Compound & System & Theory & Remark & Log10 of the uptake rate on W(110) over that on SiO2 (150 °C) & Log10 of the uptake rate on W(110) over that on SiO2 (250 °C) & Log10 of the uptake rate on W(110) over that on SiO2 (350 °C) \\
\hline
W(110) (clean) vs. a-SiO2 (4.1 OH nm⁻²) & initial uptake of bis(cyclopentadienyl)dimethylhafnium after the inhibitor butanal (100 Pa; a full layer wherever it stays), precursor at 10 Pa & transition-state theory on rev-vdW-DF2//r2SCAN+rVV10 (no better than guessing on published processes) & this method missed its lab check on sticking probabilities; first steps on ideal surfaces, not a film's selectivity; one patch of a glass that a learned potential made; the slab has a lower form; this approach missed its lab check on selectivity; uptake on W(110) is rough & -5.9 & -5.8 & -6.3 \\